crystal	system	theory	calculated band gap [eV]	expt.
delta′-niobium mononitride	-1.5% [11-20] uniaxial strain	HISS+SOC	0.0	unstrained NbN (δ, cubic, Fm-3m): band gap = 0 eV (a metal, no gap)